Crystal  Space group  Case  Functional  Remark  Result  experiment
CsNC  Amm2  neutral vacancy on the N sublattice (V_N), 36 atoms/cell  PBEsol  doubtful  highest spin magnetic moment among all atomic sites 2.370 Bohr magnetons  -
MnB  -  (001) film, about 8 Å thick, with Cr for the outermost Mn  r2SCAN  -  net spin moment 1.1 μB/atom  -
PbSn₃O₄  -  Sb replacing Pb (Sb_Pb) in a sheet, sublattice concentration 1/4  revPBE+D3  doubtful: it includes the strain energy of another functional's geometry  substitutional energy 2.0 eV  -
WSSe  R3m  sheet, 2 layers thick  PBE+D3(BJ)  doubtful  average electron effective mass 0.68 mₑ  -
(010)-oriented ordered Mg₀.₈Zn₀.₂O surface  Immm  4.2 Å slab  PBEsol  -  computed lowest direct bandgap 2.654 eV  -
ordered PtGe₀.₅Si₀.₅  Pmma  -  PET-OMAD-S (machine-learned potential)  -  lowest zone-center optical phonon frequency (negative if imaginary) 20.12 cm⁻¹  -
ordered Bi₂S₀.₅Se₀.₅Te₂  C2/m  sheet, 2 layers thick  LDA  -  ionisation energy 5.2 eV  -
molybdenum trioxide-II  -  sheet, 2 layers thick  rev-vdW-DF2  -  electron affinity 7.0 eV  MoO3 (Pnma): electron affinity = 6.4 eV
HfZrTiN3  Imm2  -  SevenNet-l3i5 (machine-learned potential)  -  lowest zone-center optical phonon frequency (negative if imaginary) 128.8 cm⁻¹  -
(110)-oriented zinc blende tantalum carbide surface  -  8.4 Å slab  LDA  -  N(E) within ~0.2 eV of EF 0.337 states/eV per atom  -
Mg2Si  Fm-3m  (111) surface, 7.3 Å film  RPBE  -  computed lowest direct bandgap 1.337 eV  bulk Mg2Si (fluorite, Fm-3m): smallest direct gap = 2.1 eV (Γ15 to Γ1 transition, from optical spectra)
Ta₅VC₆  P-3m1  -  LDA  -  N(E) within ~0.4 eV of EF 0.346 states/eV per atom  -